Simulation summary

Zn3HgSe4 (P3m1, trigonal), (11-20) slab, 10.1 Å thick layer
functional: r²SCAN+SOC
remark: doubtful: it includes the strain energy of another functional's geometry
surface energy per unit area: 0.26 J/m2

NiAuIn2 (P-3m1), (11-20) surface, 8.3 Å film
functional: GGA-PBEsol
surface energy per unit area: 1.01 J/m2

CaCu3 (R-3m), (11-20) surface, 8.2 Å film
functional: r²SCAN
surface energy per unit area: 1.18 J/m2

In2PdSc (C2/m, monoclinic), (110) slab, 11.2 Å thick layer
functional: vdW-DF2
remark: doubtful: it includes the strain energy of another functional's geometry
surface energy per unit area: 0.65 J/m2

BaMgBiH (P3m1), (11-20) surface, 12.0 Å film
functional: PET-OMAD-S (machine-learned potential)
surface energy per unit area: 0.59 J/m2

La2CuSn6 (Amm2), (010) surface, 8.9 Å film
functional: HISS
remark: doubtful: it includes the strain energy of another functional's geometry
surface energy per unit area: 0.81 J/m2

D024 Pt3Zr (P63/mmc, hexagonal), (0001) slab, 11.5 Å thick layer
functional: PET-OMAD-S (machine-learned potential)
surface energy per unit area: 1.86 J/m2

Hf2N (dihafnium nitride) (Pnnm, orthorhombic), (010) slab, 8.2 Å thick layer
functional: r²SCAN+D3(BJ)+SOC
remark: doubtful: it includes the strain energy of another functional's geometry
surface energy per unit area: 2.98 J/m2

CuPdCa3 (P21/m, monoclinic), (010) slab, 4.2 Å thick layer
functional: HSE06
remark: doubtful: it includes the strain energy of another functional's geometry
surface energy per unit area: 0.58 J/m2

B2 AlOs, (110) slab, 8.5 Å thick layer
functional: SevenNet-l3i5 (machine-learned potential)
surface energy per unit area: 2.21 J/m2

Fe6SiGe2 (P-62m, hexagonal), (10-10) slab, 22.3 Å thick layer
functional: HSE06
remark: doubtful: it includes the strain energy of another functional's geometry
surface energy per unit area: 1.22 J/m2

Hg3Zn2SeTe4 (Imm2), (010) surface, 4.4 Å film
functional: PET-OMAD-S (machine-learned potential)
surface energy per unit area: 0.19 J/m2

fcc iridium (Fm-3m, cubic), (311) slab, 6.9 Å thick layer
functional: GGA-PBEsol
surface energy per unit area: 3.32 J/m2

Ga2PdPtZr2 (P-6m2, hexagonal), (11-20) slab, 6.7 Å thick layer
functional: r²SCAN+SOC
remark: doubtful: it includes the strain energy of another functional's geometry
surface energy per unit area: 1.92 J/m2

Ta3AsP2 (P-6m2, hexagonal), (11-20) slab, 9.9 Å thick layer
functional: MACE-MPA-0 (machine-learned potential)
surface energy per unit area: 1.89 J/m2

NiBaSb (P213, cubic), (001) slab, 13.6 Å thick layer
functional: vdW-DF3-opt2
remark: doubtful: it includes the strain energy of another functional's geometry
surface energy per unit area: 0.74 J/m2

FeRuSrO6 (P312, trigonal), (11-20) slab, 10.1 Å thick layer
functional: GGA-PBEsol
remark: doubtful: the cell isn't fully relaxed
surface energy per unit area: 0.78 J/m2

Fe2Mn5 (C2/c, monoclinic), (001) slab, 6.2 Å thick layer
functional: PET-OMat-S (machine-learned potential)
surface energy per unit area: 2.98 J/m2

SrCaZnAs2 (Cmc21), (110) surface, 8.2 Å film
functional: LDA
remark: doubtful: it includes the strain energy of another functional's geometry
surface energy per unit area: 1.04 J/m2

CdO (cadmium(II) oxide) (I4/m, tetragonal), (101) slab, 10.4 Å thick layer
functional: HISS
remark: doubtful: it includes the strain energy of another functional's geometry
surface energy per unit area: 0.57 J/m2
measured: CdO (Fm-3m): mean surface energy 0.5 J/m² (rough surface enthalpy from heat of dissolution of powder, heat of solution calorimetry)

Ni2ZrSi2 (P4/nmm, tetragonal), (100) slab, 7.6 Å thick layer
functional: GGA-PBEsol
surface energy per unit area: 2.16 J/m2

BiZr2Sc (Cmcm, orthorhombic), (001) slab, 4.3 Å thick layer
functional: r²SCAN
surface energy per unit area: 1.34 J/m2

Zn3Ag3Mg (P63/m, hexagonal), (10-10) slab, 13.0 Å thick layer
functional: LDA
remark: doubtful: it includes the strain energy of another functional's geometry
surface energy per unit area: 1.55 J/m2

BaPdAgZn (R3m), (11-20) surface, 11.2 Å film
functional: rev-vdW-DF2
remark: doubtful: it includes the strain energy of another functional's geometry
surface energy per unit area: 0.81 J/m2

MoTaN2 (P-6m2, hexagonal), (11-20) slab, 7.2 Å thick layer
functional: BEEF-vdW
remark: doubtful: it includes the strain energy of another functional's geometry
surface energy per unit area: 2.58 J/m2

Zr2CoNi (P21/m), (010) surface, 4.0 Å film
functional: HSE06
remark: doubtful: it includes the strain energy of another functional's geometry
surface energy per unit area: 1.98 J/m2

Ag3W5 (Immm, orthorhombic), (100) slab, 5.0 Å thick layer
functional: GGA-PBEsol
remark: doubtful: the cell's symmetry or starting geometry may have kept it from a lower structure
surface energy per unit area: 2.54 J/m2

CoRu4Hf5 (P4/mmm, tetragonal), (101) slab, 9.4 Å thick layer
functional: r²SCAN+rVV10
surface energy per unit area: 3.10 J/m2

Sr4Sb2N (I4/mmm, tetragonal), (100) slab, 10.0 Å thick layer
functional: r²SCAN+SOC
remark: doubtful: it includes the strain energy of another functional's geometry
surface energy per unit area: 0.67 J/m2

Pt5W (Cmmm, orthorhombic), (100) slab, 7.8 Å thick layer
functional: EAM (force field)
surface energy per unit area: 2.16 J/m2

GaO (gallium monoxide) (Imm2, orthorhombic), (110) slab, 11.5 Å thick layer
functional: r²SCAN
surface energy per unit area: 2.10 J/m2

GaNi2Pt (I-4m2, tetragonal), (100) slab, 5.6 Å thick layer
functional: PET-OMat-S (machine-learned potential)
surface energy per unit area: 1.81 J/m2